{"formula": "hexagonal ScAuGe", "sg": "P63mc", "case": "uniaxially strained by -1% along [11-20]", "xc": "DFT (PBEsol)", "density of states within about 0.2 eV of the Fermi level [states/eV per atom]": 0.313, "energy relative to the unstrained cell [meV/atom]": 0.713, "uniaxial stress, positive in tension [GPa]": -1.241}
{"formula": "MgZr3N", "sg": "Pmmm", "case": "-1.2% uniaxial strain along [100]", "xc": "HSE06 hybrid DFT", "density of states within about 0.2 eV of the Fermi level [states/eV per atom]": 0.364, "energy relative to the unstrained cell [meV/atom]": 1.986, "uniaxial stress, positive in tension [GPa]": -2.612}
{"formula": "tetragonal BaCa2Al", "sg": "P4/mmm", "case": "with the lattice vectors of BaCa2Mg", "xc": "DFT-LDA", "remark": "doubtful", "density of states within about 0.2 eV of the Fermi level [states/eV per atom]": 1.253}
{"formula": "orthorhombic ordered Hf0.5Ti0.5Ge2", "sg": "Amm2", "case": "(001) in-plane biaxial strain of +2.4%", "xc": "AM05", "density of states within about 0.2 eV of the Fermi level [states/eV per atom]": 0.364, "energy relative to the unstrained cell [meV/atom]": 14.50, "mean in-plane stress, positive in tension [GPa]": 5.317}
{"formula": "rhombohedral ZrTi2Se6", "sg": "R-3", "case": "(0001) in-plane biaxial strain of +3%", "xc": "optB86b-vdW", "density of states within about 0.2 eV of the Fermi level [states/eV per atom]": 0.311}
{"formula": "PtIn2", "sg": "Fm-3m", "case": "-2.4% biaxial strain in the (111) plane", "xc": "HSE06 hybrid DFT", "density of states within about 0.2 eV of the Fermi level [states/eV per atom]": 0.322, "mean Fermi velocity [10⁵ m/s]": 13.28, "energy relative to the unstrained cell [meV/atom]": 13.35, "mean in-plane stress, positive in tension [GPa]": -3.523}
{"formula": "orthorhombic ordered Ti0.5Hf0.5WN2", "sg": "Pmm2", "xc": "r2SCAN meta-GGA", "density of states within about 0.2 eV of the Fermi level [states/eV per atom]": 0.243, "spin polarisation near the Fermi level [%]": -25.57, "largest spin moment on one atom [μB]": 0.165}
{"formula": "beta-WP2", "case": "(100) in-plane biaxial strain of -1%", "xc": "MS2", "density of states within about 0.2 eV of the Fermi level [states/eV per atom]": 0.183}
{"formula": "ScZrSi2As2", "sg": "P4mm", "xc": "r2SCAN meta-GGA", "density of states within about 0.2 eV of the Fermi level [states/eV per atom]": 0.500}
{"formula": "orthorhombic ZrBiSe", "sg": "Immm", "case": "with the lattice vectors of ZrSbSe", "xc": "DFT (PBEsol)", "density of states within about 0.2 eV of the Fermi level [states/eV per atom]": 0.195}
{"formula": "rhombohedral CdGaBiSe", "sg": "R3m", "xc": "r2SCAN meta-GGA", "density of states within about 0.2 eV of the Fermi level [states/eV per atom]": 0.025}
{"formula": "hexagonal NiSn", "sg": "P6/mmm", "xc": "TM", "density of states within about 0.2 eV of the Fermi level [states/eV per atom]": 0.606}